DFT results

Within r2SCAN+D3(BJ)-ATM, ZrSe3 (zirconium triselenide) in P21/m, monoclinic is found to have a theoretical largest energy gap near the Fermi level of 0.619 eV and a theoretical energy gap between occupied and unoccupied states of 0.619 eV. When it is measured, the optical gap is 1.25 eV (ZrSe3 type).
Within HSE06, the (10-11) surface of Ni3Si4 in R-3m (9.3 Å film) is found to have a theoretical bandgap energy of 0.00 eV.
Within r2SCAN, In4P3As in Pm, monoclinic is found to have a unit-cell parameter a of 7.279 Å, a b-axis length of 4.205 Å and a unit-cell edge length c of 13.80 Å.
Within AM05, Li(Mg) in In3CuIr2Mg3 in P-62m, hexagonal (1 out of 9) is found to have a density of states within about 0.4 eV of the Fermi energy of 0.399 states/eV per atom.
Within LDA, the (11-20) surface of CaHgI2 in R-3m (6.6 Å film) is found to have an electron affinity of 2.81 eV.
The (010) surface of Mg2CdZnS4 in Cm (6.0 Å film) was studied in HSE06, where its ionisation energy equals 6.84 eV.
Within r2SCAN+SOC, Y2MgS3(100) surface in I4/mmm, tetragonal (7.6-Å-thick slab) (remark: doubtful) is found to have a density of states within about 0.2 eV of the Fermi energy of 0.358 states/eV per atom.
Within r2SCAN, Zr substituting for Ti (site 3 of 4) in HfTi4C2N3 in R3m (1 in 16) is found to have a unit-cell parameter a of 3.085 Å, a unit-cell edge length c of 37.68 Å, an average of the 6 shortest interatomic distances from the doping site of 2.227 Å and a ΔV/V (per-atom volumes) of 1.481 %.